compound & case & method & remark & result \\
\hline
a 3-atom Sn cluster on Rh(111) & lowest flat-lying form & DFT (PBEsol) & - & smallest Sn-Sn separation within the cluster 3.27 angstrom; shortest distance to a surface Rh atom 2.62 angstrom; Bader charge transfer from the cluster to the support (positive when the cluster loses electrons) 1.42 e; Hirshfeld-partitioned net spin moment on the supported cluster 0.0 Bohr magnetons; adhesion energy relative to the free cluster frozen in its supported geometry (positive = bound) 11.16 eV \\
a 2-atom Sn cluster on Ru(0001), with a full layer of H in fcc hollows & lowest heaped or upright form & r2SCAN+rVV10 & the heaped form may be barely stable, or a saddle & smallest Sn-Sn separation within the cluster 2.75 angstrom; shortest distance to a surface H atom 2.18 angstrom; Bader charge transfer from the cluster to the support (positive when the cluster loses electrons) 0.56 e; Hirshfeld-partitioned net spin moment on the supported cluster 1.4 Bohr magnetons; adhesion energy relative to the free cluster frozen in its supported geometry (positive = bound) 2.18 eV \\